formula & symmetry & method & result \\
\hline
NiNb2O6 & P321 & r2SCAN+U & electrons per atom (filled shells, Ni 3d) 8.2; band centre from the valence band top (filled shells, Ni 3d) -2.42 eV; electrons per atom (filled shells, Nb 4d) 2.5; band centre from the valence band top (filled shells, Nb 4d) -4.04 eV; electrons per atom (filled shells, O 2p) 4.9; band centre from the valence band top (filled shells, O 2p) -2.82 eV \\
VCoP$_{2}$ & Pmc2$_{1}$ & r²SCAN & electrons per atom (filled shells, V 3d) 4.1; band centre from the Fermi level (filled shells, V 3d) -2.35 eV; electrons per atom (filled shells, Co 3d) 8.0; band centre from the Fermi level (filled shells, Co 3d) -2.38 eV; electrons per atom (filled shells, P 3p) 3.6; band centre from the Fermi level (filled shells, P 3p) -4.72 eV \\
CoGaF$_{5}$ & C2/c & r2SCAN+U & electrons per atom (filled shells, Co 3d) 7.1; band centre from the valence band top (filled shells, Co 3d) -2.14 eV; electrons per atom (filled shells, Ga 4s) 0.4; band centre from the valence band top (filled shells, Ga 4s) -7.43 eV; electrons per atom (filled shells, Ga 4p) 0.5; band centre from the valence band top (filled shells, Ga 4p) -5.18 eV \\
KHg(CN)$_{2}$I & Cmcm & r2SCAN+rVV10 & electrons per atom (filled shells, K 3p) 6.0; band centre from the valence band top (filled shells, K 3p) -12.62 eV; electrons per atom (filled shells, Hg 5d) 9.8; band centre from the valence band top (filled shells, Hg 5d) -6.80 eV; electrons per atom (filled shells, C 2p) 2.7; band centre from the valence band top (filled shells, C 2p) -4.33 eV \\
SrAgIn$_{11}$ & C2/m & r²SCAN & electrons per atom (filled shells, Ag 4d) 9.8; band centre from the Fermi level (filled shells, Ag 4d) -5.41 eV; electrons per atom (filled shells, In 5s) 1.3; band centre from the Fermi level (filled shells, In 5s) -4.93 eV; electrons per atom (filled shells, In 5p) 1.9; band centre from the Fermi level (filled shells, In 5p) -3.41 eV \\
PdCu$_{14}$Si & Amm2 & r²SCAN & electrons per atom (filled shells, Pd 4d) 9.4; band centre from the Fermi level (filled shells, Pd 4d) -3.84 eV; electrons per atom (filled shells, Cu 3d) 9.8; band centre from the Fermi level (filled shells, Cu 3d) -3.07 eV; electrons per atom (filled shells, Si 3p) 3.3; band centre from the Fermi level (filled shells, Si 3p) -4.68 eV \\
Li3RuH7 & P42/mnm & r²SCAN & electrons per atom (filled shells, Ru 4d) 7.6; band centre from the valence band top (filled shells, Ru 4d) -1.73 eV; electrons per atom (filled shells, H 1s) 1.2; band centre from the valence band top (filled shells, H 1s) -3.07 eV \\
BaCrS$_{3}$ & Pnma & r²SCAN & electrons per atom (filled shells, Ba 5p) 6.0; band centre from the Fermi level (filled shells, Ba 5p) -12.57 eV; electrons per atom (filled shells, Cr 3d) 4.8; band centre from the Fermi level (filled shells, Cr 3d) -2.48 eV; electrons per atom (filled shells, S 3p) 4.8; band centre from the Fermi level (filled shells, S 3p) -2.56 eV \\
Na$_{2}$Pd(OH)$_{6}$ & P$\bar{3}$ & r2SCAN+rVV10 & electrons per atom (filled shells, Pd 4d) 7.9; band centre from the valence band top (filled shells, Pd 4d) -3.26 eV; electrons per atom (filled shells, O 2p) 5.0; band centre from the valence band top (filled shells, O 2p) -2.97 eV; electrons per atom (filled shells, H 1s) 0.3; band centre from the valence band top (filled shells, H 1s) -5.62 eV \\
Y6AgZn5 & Cmmm & r²SCAN & electrons per atom (filled shells, Y 4d) 2.4; band centre from the Fermi level (filled shells, Y 4d) -1.77 eV; electrons per atom (filled shells, Ag 4d) 9.7; band centre from the Fermi level (filled shells, Ag 4d) -5.30 eV; electrons per atom (filled shells, Zn 3d) 9.9; band centre from the Fermi level (filled shells, Zn 3d) -7.21 eV \\
NbV$_{3}$Ga$_{2}$ & C2/m & r²SCAN & electrons per atom (filled shells, Nb 4d) 4.4; band centre from the Fermi level (filled shells, Nb 4d) -2.08 eV; electrons per atom (filled shells, V 3d) 3.9; band centre from the Fermi level (filled shells, V 3d) -1.45 eV; electrons per atom (filled shells, Ga 4s) 1.1; band centre from the Fermi level (filled shells, Ga 4s) -7.13 eV \\
K$_{2}$YPuO$_{6}$ & Fm$\bar{3}$m & r2SCAN+U & electrons per atom (filled shells, Pu 5f) 4.7; band centre from the valence band top (filled shells, Pu 5f) -1.74 eV; electrons per atom (filled shells, O 2p) 4.7; band centre from the valence band top (filled shells, O 2p) -1.69 eV \\
La$_{2}$PoO$_{2}$ & I4/mmm & r²SCAN & electrons per atom (filled shells, O 2p) 4.7; band centre from the valence band top (filled shells, O 2p) -3.71 eV \\
ZrRh$_{5}$In$_{4}$ & P4/mmm & r²SCAN & electrons per atom (filled shells, Zr 4d) 2.8; band centre from the Fermi level (filled shells, Zr 4d) -3.33 eV; electrons per atom (filled shells, Rh 4d) 8.5; band centre from the Fermi level (filled shells, Rh 4d) -2.70 eV; electrons per atom (filled shells, In 5s) 1.0; band centre from the Fermi level (filled shells, In 5s) -6.97 eV \\
Sc4Ni2GaGe4 & C2/m & r²SCAN & electrons per atom (filled shells, Ga 4p) 2.3; band centre from the Fermi level (filled shells, Ga 4p) -3.41 eV; electrons per atom (filled shells, Ge 4s) 1.4; band centre from the Fermi level (filled shells, Ge 4s) -9.18 eV; electrons per atom (filled shells, Ge 4p) 3.2; band centre from the Fermi level (filled shells, Ge 4p) -3.26 eV \\
weberite Na$_{2}$NiFeF$_{7}$ & - & r2SCAN+U & electrons per atom (filled shells, Ni 3d) 8.1; band centre from the valence band top (filled shells, Ni 3d) -1.75 eV; electrons per atom (filled shells, Fe 3d) 5.5; band centre from the valence band top (filled shells, Fe 3d) -6.20 eV; electrons per atom (filled shells, F 2p) 5.7; band centre from the valence band top (filled shells, F 2p) -3.39 eV \\